{"formula": "wurtzite ZnO containing 50 at.% beryllium relative to total cations", "case": "stress-free, one quasi-random Zn24Be24O48 cell", "xc": "r2SCAN+rVV10", "volume/cation [Å^3]": 18.12, "c/a ratio": 1.615, "mean u parameter": 0.3793}
{"formula": "Zr-doped o-HfO2 (Pca2₁) at 50% of the cation sites, with the dopants layered in successive adjacent cation planes perpendicular to b", "case": "stress-free, Hf16Zr16O64 cell", "xc": "r2SCAN+rVV10", "volume/cation [Å^3]": 33.49, "average anion off-centering along the polar direction, relative to the fluorite sites [Å]": 0.288}
{"formula": "titanium-doped Hf0.5Zr0.5O2 in the polar Pca2_1 phase, Ti on 6.25% of cation sites", "case": "(111) film at -3% biaxial strain, one quasi-random Hf15Zr15Ti2O64 cell, uniform polarization reversal with oxygen crossing the cation planes, through Pbcm", "xc": "r2SCAN+rVV10", "transition-state cell volume normalized per cation site [Å^3]": 31.54, "computed bandgap energy (at the transition state) [eV]": 3.53}
{"formula": "gadolinium-doped Hf0.5Zr0.5O2 in the polar Pca2_1 phase, Gd on 6.25% of cation sites with compensating V_O on 1.56% of O sites", "case": "(111) film at +3% biaxial strain, one quasi-random Hf15Zr15Gd2O63 cell, lowest unconstrained path found for polarization reversal in 32 formula units", "xc": "r2SCAN+rVV10", "remark": "4f levels left out", "transition-state cell volume normalized per cation site [Å^3]": 34.82, "computed bandgap energy (at the transition state) [eV]": 3.93}
{"formula": "monoclinic P21/c HfO2 with 12.5% cation-site Gd doping and 3.12% of O sites vacant for charge compensation", "case": "clamped to the polar phase's (111) plane at +2% biaxial strain, in its own lowest orientation, one quasi-random Hf28Gd4O62 cell", "xc": "r2SCAN+rVV10", "volume/cation [Å^3]": 34.19, "half the trace of the in-plane stress tensor (tensile positive) [GPa]": -2.2}
{"formula": "polar orthorhombic ZrO2 (space group Pca2_1) with 6.25% of the cations replaced by La and 3.12% of the anions replaced by F", "case": "stress-free, one quasi-random Zr30La2O62F2 cell", "xc": "r2SCAN+rVV10", "volume/cation [Å^3]": 34.75, "average anion off-centering along the polar direction, relative to the fluorite sites [Å]": 0.274}
{"formula": "Ca-Si co-doped h-BN-like GaN (12.5% Ca, 12.5% Si of cation sites), constrained to be planar", "case": "stress-free, one quasi-random Ga36Ca6Si6N48 cell", "xc": "r2SCAN+rVV10", "volume/cation [Å^3]": 22.69, "c/a ratio": 1.358}
{"formula": "lanthanum-doped Hf0.5Zr0.5O2 in the polar Pca2_1 phase, La on 6.25% of cation sites with compensating V_O on 1.56% of O sites", "case": "(111) film at +2% biaxial strain, one quasi-random Hf15Zr15La2O63 cell", "xc": "r2SCAN+rVV10", "volume/cation [Å^3]": 34.92, "average anion off-centering along the polar direction, relative to the fluorite sites [Å]": 0.258, "half the trace of the in-plane stress tensor (tensile positive) [GPa]": 6.1}
{"formula": "zinc blende AlN with Mg on 25% of the cation sites and Zr on 25% of the cation sites", "case": "stress-free, one quasi-random Al24Mg12Zr12N48 cell", "xc": "r2SCAN+rVV10", "volume/cation [Å^3]": 24.36}
{"formula": "monoclinic P21/c HfO2 with 6.25% cation-site Gd doping and 1.56% of O sites vacant for charge compensation", "case": "clamped to the polar phase's (111) plane at +2% biaxial strain, in its own lowest orientation, one quasi-random Hf30Gd2O63 cell", "xc": "r2SCAN+rVV10", "volume/cation [Å^3]": 33.68, "half the trace of the in-plane stress tensor (tensile positive) [GPa]": -3.1}
{"formula": "ferroelectric Pca21-phase HfO2 with uncompensated V_O (3.12% of O sites)", "case": "(111) film at +2% biaxial strain, Hf32O62 cell", "xc": "r2SCAN+rVV10", "volume/cation [Å^3]": 33.74, "average anion off-centering along the polar direction, relative to the fluorite sites [Å]": 0.281, "half the trace of the in-plane stress tensor (tensile positive) [GPa]": 6.8}
{"formula": "calcium-doped ZrO2 in the polar Pca2_1 phase, Ca on 3.12% of cation sites with compensating V_O on 1.56% of O sites", "case": "(001) film at -3% biaxial strain, one quasi-random Zr31CaO63 cell, lowest unconstrained path found for polarization reversal in 32 formula units", "xc": "r2SCAN+rVV10", "transition-state cell volume normalized per cation site [Å^3]": 32.91, "computed bandgap energy (at the transition state) [eV]": 4.00}
{"formula": "tetragonal (P42/nmc) Hf0.5Zr0.5O2", "case": "clamped to the polar phase's (001) plane at -3% biaxial strain, in its own lowest orientation, one quasi-random Hf16Zr16O64 cell", "xc": "r2SCAN+rVV10", "volume/cation [Å^3]": 32.59, "half the trace of the in-plane stress tensor (tensile positive) [GPa]": -9.2}
{"formula": "wurtzite AlN containing 4.17 at.% boron relative to total cations", "case": "(0001) film at -3% biaxial strain, one quasi-random Al46B2N48 cell", "xc": "r2SCAN+rVV10", "volume/cation [Å^3]": 19.42, "c/a ratio": 1.678, "mean u parameter": 0.3736, "half the trace of the in-plane stress tensor (tensile positive) [GPa]": -16.9}
{"formula": "monoclinic P21/c ZrO2 with 3.12% cation-site Mg doping and 1.56% of O sites vacant for charge compensation", "case": "clamped to the polar phase's (111) plane at +1% biaxial strain, in its own lowest orientation, one quasi-random Zr31MgO63 cell", "xc": "r2SCAN+rVV10", "remark": "the monoclinic phase is strongly distorted", "volume/cation [Å^3]": 33.48, "half the trace of the in-plane stress tensor (tensile positive) [GPa]": -4.2}
{"formula": "germanium-doped Hf0.5Zr0.5O2 in the polar Pca2_1 phase, Ge on 6.25% of cation sites", "case": "(001) film at +1% biaxial strain, one quasi-random Hf15Zr15Ge2O64 cell, uniform polarization reversal through the tetragonal structure", "xc": "r2SCAN+rVV10", "remark": "the tetragonal structure is distorted", "transition-state cell volume normalized per cation site [Å^3]": 34.01, "computed bandgap energy (at the transition state) [eV]": 4.61}